{"formula": "Si(001)-(2×1) with all other surface sites capped by Cl", "case": "reaction SiH3CH3(g) → SiH2CH3* + H* (dissociative adsorption) at the two atoms of one dimer (bare Si and bare Si), 2.36 nm² surface cell", "xc": "transition-state theory on rev-vdW-DF2//r2SCAN+rVV10", "remark": "r2SCAN+rVV10 missed its lab check on barriers", "log10 of the rate constant of crossing the barrier in s⁻¹ (from the adsorbed state, 800 °C)": 11.1, "log10 of the rate constant of crossing the barrier in s⁻¹ (from the adsorbed state, 1000 °C)": 11.3}
{"formula": "a-SiO2 surface, OH coverage 4.1 nm⁻²", "case": "reaction O-H* + (O)2Si(SiCl3)Cl* → (O)3Si(SiCl3)* + HCl (later ligand exchange; following O-H* + Si2Cl6 → O-Si(SiCl3)Cl2* + HCl and then O-H* + O-Si(SiCl3)Cl2* → (O)2Si(SiCl3)Cl* + HCl; the grafted Si is bonded to two O of the surface; SiCl3 = trichlorosilyl), 1.45 nm² surface cell", "xc": "transition-state theory on RPBE//r2SCAN+rVV10", "remark": "r2SCAN+rVV10 missed its lab check on barriers; may be largely strain; one patch of a glass that a learned potential made", "log10 of the rate constant of crossing the barrier in s⁻¹ (100 °C)": -23.5, "log10 of the rate constant of crossing the barrier in s⁻¹ (200 °C)": -16.0, "log10 of the rate constant of crossing the barrier in s⁻¹ (300 °C)": -11.1, "log10 of the rate constant of crossing the barrier in s⁻¹ (400 °C)": -7.6}
{"formula": "otherwise clean Si(001)-2×1, with its top layer of Ge", "case": "reaction Cl* + H* → HCl(g) (recombinative desorption) at the two atoms of one dimer (Ge-Cl and Ge-H), 2.36 nm² cell", "xc": "transition-state theory on r2SCAN+rVV10", "remark": "this method missed its lab check on barriers; the products lie above the transition state", "log10 of the rate constant of crossing the barrier in s⁻¹ (400 °C)": 1.2, "log10 of the rate constant of crossing the barrier in s⁻¹ (600 °C)": 3.9, "log10 of the rate constant of crossing the barrier in s⁻¹ (800 °C)": 5.7, "log10 of the rate constant of crossing the barrier in s⁻¹ (1000 °C)": 6.9}